Na2UO4 (Pbam), at 300 K
functional: r²SCAN
50% quantile of the κL-weighted phonon frequency distribution for a 100 nm grain size: 98 cm^-1
90% quantile of the κL-weighted phonon frequency distribution for a 100 nm grain size: 434 cm^-1

tetragonal Fe3B (I-4), at 600 K
functional: r²SCAN
50% quantile of the κL-weighted phonon frequency distribution for a 100 nm grain size: 97 cm^-1
90% quantile of the κL-weighted phonon frequency distribution for a 100 nm grain size: 218 cm^-1

PtSO4 (P42/m), at 300 K
functional: r²SCAN
50% quantile of the κL-weighted phonon frequency distribution for a 100 nm grain size: 86 cm^-1
90% quantile of the κL-weighted phonon frequency distribution for a 100 nm grain size: 182 cm^-1

MgGeB2O6 (R-3), at 300 K
functional: r²SCAN
50% quantile of the κL-weighted phonon frequency distribution for a 100 nm grain size: 153 cm^-1
90% quantile of the κL-weighted phonon frequency distribution for a 100 nm grain size: 340 cm^-1

Ac2CN2S2 (C2/m), at 300 K
functional: r²SCAN
50% quantile of the κL-weighted phonon frequency distribution for a 100 nm grain size: 60 cm^-1
90% quantile of the κL-weighted phonon frequency distribution for a 100 nm grain size: 121 cm^-1

BaAsF7 (P-1), at 300 K
functional: r²SCAN
50% quantile of the κL-weighted phonon frequency distribution for a 100 nm grain size: 54 cm^-1
90% quantile of the κL-weighted phonon frequency distribution for a 100 nm grain size: 379 cm^-1

Sr3BO3P (P63/mmc), at 300 K
functional: r²SCAN
50% quantile of the κL-weighted phonon frequency distribution for a 100 nm grain size: 64 cm^-1
90% quantile of the κL-weighted phonon frequency distribution for a 100 nm grain size: 195 cm^-1

PrSc3(BO3)4 (C2/c), at 600 K
functional: r²SCAN
50% quantile of the κL-weighted phonon frequency distribution for a 100 nm grain size: 107 cm^-1
90% quantile of the κL-weighted phonon frequency distribution for a 100 nm grain size: 397 cm^-1

BiCrO3 (Pnma), at 300 K
functional: r²SCAN+U
50% quantile of the κL-weighted phonon frequency distribution for a 100 nm grain size: 104 cm^-1
90% quantile of the κL-weighted phonon frequency distribution for a 100 nm grain size: 363 cm^-1

RhPdAgO4 (Imma), at 300 K
functional: r²SCAN
50% quantile of the κL-weighted phonon frequency distribution for a 100 nm grain size: 161 cm^-1
90% quantile of the κL-weighted phonon frequency distribution for a 100 nm grain size: 315 cm^-1

La2NTeF (I-4m2), at 300 K
functional: r²SCAN
50% quantile of the κL-weighted phonon frequency distribution for a 100 nm grain size: 67 cm^-1
90% quantile of the κL-weighted phonon frequency distribution for a 100 nm grain size: 323 cm^-1

SrGeOS2 (P212121), at 300 K
functional: r²SCAN
50% quantile of the κL-weighted phonon frequency distribution for a 100 nm grain size: 51 cm^-1
90% quantile of the κL-weighted phonon frequency distribution for a 100 nm grain size: 274 cm^-1

BAsO3 (P21/c), at 300 K
functional: r²SCAN+rVV10
50% quantile of the κL-weighted phonon frequency distribution for a 100 nm grain size: 53 cm^-1
90% quantile of the κL-weighted phonon frequency distribution for a 100 nm grain size: 318 cm^-1

NbMnBa2O6 (I4/mmm), at 300 K
functional: r²SCAN+U
50% quantile of the κL-weighted phonon frequency distribution for a 100 nm grain size: 117 cm^-1
90% quantile of the κL-weighted phonon frequency distribution for a 100 nm grain size: 320 cm^-1

PdCaSeO6 (P312), at 600 K
functional: r²SCAN
50% quantile of the κL-weighted phonon frequency distribution for a 100 nm grain size: 107 cm^-1
90% quantile of the κL-weighted phonon frequency distribution for a 100 nm grain size: 251 cm^-1

TiNF (Pmmn), at 300 K
functional: r²SCAN+rVV10
50% quantile of the κL-weighted phonon frequency distribution for a 100 nm grain size: 112 cm^-1
90% quantile of the κL-weighted phonon frequency distribution for a 100 nm grain size: 380 cm^-1